DFT results

With r2SCAN+U, we obtain for MgNiO2 (Fd-3m) a ΔEf of -2.1 eV per atom.
With r2SCAN+rVV10, we obtain for Ga4SnTeSe3 (Pnma) a ΔEf of -0.5 eV per atom.
With r2SCAN meta-GGA, we obtain for O12Si3Tb4 (I-43d, no. 220) a ΔEf of -3.5 eV per atom.
With r2SCAN meta-GGA, we obtain for Al3Ga2OsTh3 (P-62m, no. 189) a ΔEf of -0.6 eV per atom.
Calculations on Ir2BeZn (Fm-3m) with r2SCAN meta-GGA yield a ΔEf of -0.3 eV per atom.
With r2SCAN meta-GGA, we obtain for AlInS4Si (I222, no. 23) a ΔEf of -0.9 eV per atom.
Calculations on cesium platinum iodide (I4/mmm, no. 139) with r2SCAN+rVV10 yield a ΔEf of -0.9 eV per atom.
Calculations on Mg4RbSb3 (P4/mmm, no. 123) with r2SCAN+rVV10 yield a ΔEf of -0.6 eV per atom.
Calculations on manganese bismuth (P6_3/mmc, no. 194) with DFT (PBE) yield a ΔEf of 0.2 eV per atom. As measured, it has a formation enthalpy of -0.104 eV/atom (NiAs type, 298 K).
Calculations on AsBiK2Sn2 (Pmc2_1, no. 26) with HSE06 hybrid DFT yield a ΔEf of -0.3 eV per atom.
With r2SCAN+rVV10, we obtain for AlCaO5V (C2/c, no. 15) a ΔEf of -3.1 eV per atom.
Calculations on Mo2BC (Cmcm) with r2SCAN+rVV10 yield a ΔEf of -0.3 eV per atom.
Calculations on S2SrY (P4/nmm, no. 129) with DFT (PBE) yield a ΔEf of -2.0 eV per atom.
Calculations on Ga2S3 (C2) with DFT (PBEsol) yield a ΔEf of -0.7 eV per atom. Experiment gives Ga2S3 (Cc) a formation enthalpy of -122.8 kcal/mol, or -1.065 eV/atom (298 K).
With r2SCAN+rVV10, we obtain for Nb3AsSe3 (P63/m) a ΔEf of -1.0 eV per atom.
Calculations on FH2LiSr (P4mm, no. 99) with r2SCAN meta-GGA yield a ΔEf of -1.7 eV per atom.
With r2SCAN meta-GGA, we obtain for CCaN5Na (P2/m, no. 10) a ΔEf of -0.5 eV per atom.
Calculations on Cl4Cs3Tl (Fmm2, no. 42) with r2SCAN meta-GGA yield a ΔEf of -2.0 eV per atom.
Calculations on Y2PtZn (Fm-3m) with DFT (PBEsol) yield a ΔEf of -0.8 eV per atom.
With HSE06 hybrid DFT, we obtain for indium antimonate (P2/c, no. 13) a ΔEf of -1.5 eV per atom.
Calculations on AlB2LuO6 (C2/c, no. 15) with r2SCAN meta-GGA yield a ΔEf of -3.1 eV per atom.
With r2SCAN meta-GGA, we obtain for CaIn2Sn (I4/mmm, no. 139) a ΔEf of -0.4 eV per atom.
Calculations on ThSn4Sb5 (R-3m) with r2SCAN meta-GGA yield a ΔEf of -0.1 eV per atom.
Calculations on wurtzite copper(I) iodide with HSE06 hybrid DFT yield a ΔEf of -0.4 eV per atom. Experiment gives CuI (F-43m) a formation enthalpy of -67.8 kJ/mol (298.15 K).